* zinc metasilicate ilmenite, Ir incorporated on the Si sublattice (Ir_Si), 1 in 8: r²SCAN0 (remark: doubtful: the run may have ended in a false, metastable or unconverged electronic or spin state) calculated largest energy gap near the Fermi level 3.727 eV, calculated E_LUMO − E_HOMO 0.000 eV
* Pb2Se5Sn4Te [P3m1, #156], Sb incorporated on the Sn sublattice (Sb_Sn) (site 2 of 4), 1 in 12: r²SCAN+rVV10 calculated largest energy gap near the Fermi level 0.231 eV, calculated E_LUMO − E_HOMO 0.000 eV